DFT-PBEsol run on Hf8AlGa3N4 (space group R-3m) finished: D(E) averaged from about 0.4 eV below to about 0.4 eV above E_F = 0.331 states/eV per atom, enthalpy of mixing ΔH_mix from the R-3m end members Hf2GaN and Hf2AlN = 3.350 meV atom⁻¹
DFT-PBEsol run on (100)-oriented tetragonal AgCd2GaSe4 surface (space group I-42m, #121), 6.0 Å slab finished: EA = 4.47 eV
DFT-PBEsol run on rhombohedral Sn2Si4CGe5 (space group R3, #146), neutral interstitial oxygen, 24-atom supercell, referenced to the pure elements finished: defect formation energy = -2.94 eV
r2SCAN+rVV10 run on cubic NaCrF6 (space group Fm-3m, #225) (remark: doubtful: the run may have ended in a false, metastable or unconverged electronic or spin state) finished: D(E) averaged from about 0.2 eV below to about 0.2 eV above E_F = 0.958 states/eV per atom
DFT-r2SCAN run on tetragonal MgZrNi2Bi2 (space group I-42d, #122) finished: lattice parameter a = 6.219 Å, lattice constant c = 12.43 Å, mass per unit volume = 8.991 g/cc, mean nearest-neighbour distance = 2.671 Å, minimum distance between any two atoms = 2.639 Å
PET-MAD-S 1.6 (machine-learned potential) run on IrSn2Pb2 (space group Pnc2) finished: formation enthalpy = -0.04 eV/atom
HISS run on (010)-oriented orthorhombic RbKC2 surface (space group Pnma, #62), 8.6 Å slab finished: VBM depth below vacuum = 4.77 eV
HISS run on triclinic BaRh2F12 (space group P-1, #2), isolated sheet, 2L finished: calculated electronic band gap = 3.10 eV
DFT-r2SCAN run on rhombohedral Lu3Pd4 (space group R-3, #148), copper incorporated on the palladium sublattice (site 2 of 3), 1 out of 16 finished: energy of substitution = 1.39 eV
DFT-r2SCAN run on (100)-oriented tetragonal Fe2PtNi surface (space group I-4m2, #119), 3.7 Å slab finished: D(E) averaged from about 0.2 eV below to about 0.2 eV above E_F = 0.857 states/eV per atom, electron spin polarization in an energy window around E_F = -59.21 %, largest on-site spin moment = 3.199 Bohr magnetons
DFT (LDA) run on chalcopyrite CuAlTe2 finished: calculated width of the largest electronic gap close to E_F = 0.996 eV, calculated energy separation between the highest filled and lowest empty states = 0.996 eV [lab value: band gap = 2.06 eV]
r2SCAN+D3(BJ) run on rhombohedral In4CdGa11Se12S4 (space group R3m, #160) finished: lattice parameter a = 7.623 Å, lattice constant c = 47.79 Å
DFT-PBEsol run on monoclinic IrBiSe (space group P21/c, #14) finished: calculated electronic band gap = 0.00 eV
DFT-r2SCAN run on Rb2SrSnTe4 (space group I-42m), (100) surface, 13.0 Å film finished: surface formation energy = 0.21 J/m2
DFT-HSE06 run on Mg2MnPd3 (space group P-3m1), (10-10) surface, 11.4 Å film (remark: not the ground state; doubtful) finished: electron spin polarization in an energy window around E_F = 6.08 %
DFT-HSE06 run on tetragonal BaAgGa3 (space group I4mm, #107) finished: D(E) averaged from about 0.2 eV below to about 0.2 eV above E_F = 0.360 states/eV per atom